Calculated properties

initially bare Ge(100), with buckled dimers (p(2×2)), then modified (added HF: 1.6 per nm²), recoil ejection of H from the surface, kick along the outward normal to the H atom, which has 1 H-Ge bond to the surface and lies 0.15 Å below the highest atom, 1.28 nm² cell at 0 K, one trajectory after a recoil of 3.278 eV
functional: r2SCAN molecular dynamics
peak retarding force on the recoiling hydrogen atom: 2.71 eV/Å
outward z-displacement of H at max. force: 0.53 Å
trajectory angle to the surface normal upon detachment of the hydrogen: 25 °
lateral KE of the ejected H as it comes clear: 0.04 eV
lattice kinetic energy as the departing H atom clears the slab: 0.02 eV
max. displacement in the slab as the H gets clear: 0.03 Å

amorphous Ga-Zn oxide (Ga:Zn = 2:1), Ga atom (bonded to 4 O; 3.39 Å from the defect) at interstitial H (charge -1; as a hydroxyl; nearest metals Ga at 2.4 Å, Ga at 2.5 Å, Ga at 2.6 Å, Ga at 2.8 Å and Zn at 3.0 Å)
functional: r2SCAN
remark: not checked against measurements; a learned potential made the glass; metals trap two of the electrons; includes a lasting rearrangement of the glass; without the cell's charged background, about 0.2 eV higher per unit of positive charge; with the core hole its sign may differ
Ga 1s XPS binding energy shift (initial-state approximation) referenced to the mean of all Ga sites in the defect-free film: 0.01 eV
change in the atom's initial-state Ga 1s binding energy on introducing the defect: -0.07 eV

Ni2Al3 (space group P-3m1), Be migration by the vacancy mechanism, on Al's site, paired with a vacancy of Al
functional: PBEsol on r2SCAN geometries
remark: not checked against measurements; an upper bound; activation energies built on it missed their lab check
in-plane migration barrier, (001) plane: 0.97 eV
Em (3D), upper bound: 1.12 eV
highest saddle-point energy for solute jumps, relative to the most stable solute–vacancy pair: 0.97 eV

Mo at the Cu(111)/Ru(0001) coincidence interface, interfacial solute density of one atom per 0.72 nm², 13:12 surface cells in coincidence at 16.1°, ruthenium layer strained by -2.7% and -2.7%
functional: r2SCAN
remark: not checked against measurements; an idealized interface, with no sites tried inside the Ru; the conductor would break within itself first
free-surface segregation energy of a solute from a substitutional site in bulk Cu to the Cu fracture surface (negative if bound): -0.19 eV

elementary step *Ti(CH3)Cl3 → *Ti(CH3)Cl2 + *Cl on the Si/Ti-terminated (131) facet of TiSi2 (C54 structure, a < b < c)
functional: RPBE//rev-vdW-DF2
remark: the barrier may be too low, as DFT didn't follow the whole path; it probably has a faster way to split
activation barrier relative to the adsorbed reactant: 0.13 eV
ETS relative to the gas-phase reactant: -1.35 eV

ZnO in the flat-layer P6_3/mmc-type hexagonal structure (planarity imposed), 8.33% of cation sites occupied by Cd, Zn44Cd4O48 SQS supercell, one configuration, coherent with wurtzite (0001) at 0% biaxial strain
functional: r2SCAN
remark: not checked against measurements
total energy relative to the wurtzite-structure film: 243.0 meV per formula unit

α-cristobalite SiO2(101) surface with 4.9 OCH3 groups per nm², etch step (*O)3Si(OCH3) + HCl(g) → (*O)3SiCl + CH3OH(g) (HCl replacing OCH3), in-plane cell area of 1.63 nm²
functional: HSE06-D3(BJ)//r2SCAN+rVV10 with a CCSD(T) cluster correction
remark: not checked against measurements
E_ads = E(surface + reactant) − E(surface) − E(reactant): -0.28 eV
E_rxn (non-interacting products minus non-interacting reactants): 0.36 eV
energy of the adsorbed products relative to the separated reactants: 0.01 eV
E_des of the gaseous product: 0.35 eV

ordered In0.5Al0.5P (space group P-4m2, No. 115), Zr_Al center
functional: HSE06
remark: this method missed its lab check on levels
zero-phonon transition energy for hole capture by the q = 0 defect: 1.47 eV
dFC (hole capture, initial charge state 0): 0.14 eV
⟨ħω⟩ (h⁺ capture, initial q = 0): 38 meV
lower bound on the Huang–Rhys factor S for hole capture in charge state 0: 3.8
classical NMP hole-capture barrier (initial charge state 0): 3.03 eV
emission peak energy for radiative hole capture in charge state 0: 1.32 eV

the first intermediate in the aqueous cleavage of the Si-O bond of Si(OH)3-OSi(OH)3 (a cluster model of SiO2) by H3PO4, 2 further explicit waters, etchant at 1 mol/L, associative path; at this point: adduct
functional: ωB97M-V/SMD//B3LYP-D4
Wiberg bond index (WBI) for the Si-O bond to the departing group: 0.66
central Si atomic charge (IAO): 1.89 e
charge of the departing O atom in the intrinsic atomic orbital basis: -1.02 e

corundum (aluminum oxide), Ag_i center, net magnetization 0 μB (q = +1), 1 μB (q = 0)
functional: HISS
remark: the same atoms are lower as another defect; one charge is never the lowest (negative U); such values missed their lab check
relaxation energy in charge state +1, from the equilibrium geometry of charge state 0: 1.71 eV
Huang–Rhys S of the final charge state +1 after a vertical transition at the geometry of charge state 0: 52
ħΩ (charge +1, +1/0 configuration coordinate): 27 meV
ħΩ (charge 0, +1/0 configuration coordinate): 34 meV
photoluminescence linewidth at 0 K for recombination of a valence-band hole with the defect in charge state 0: 0.63 eV

Si(100)-2×1 with the dangling bond of every dimer atom saturated by one F, etch step (*O)(*Si)(*SiF)SiF + HF(g) → (*O)(*Si)SiF2 + *SiHF (HF breaking the Si-Si dimer bond; O inserted in one of its back bonds), in-plane cell area of 1.18 nm²
functional: HSE06-D3(BJ)//r2SCAN+rVV10 with a CCSD(T) cluster correction
remark: r2SCAN+rVV10 missed its lab check on barriers
E(TS) − E(adsorbed reactants): 1.87 eV

reaction Mo(C6H6)2* → Mo(cyclo[CCHCHCHCHCH])(C6H6)* + H* on Mo/N-terminated β-Mo2N(001)
functional: harmonic transition-state theory on rev-vdW-DF2
remark: this method missed its lab check on barriers; an adsorbate's ring lies on the surface, and has nearly left its metal
common logarithm of the rate constant of the back reaction in s⁻¹ per site, at 300 °C and unit coverages: -15.4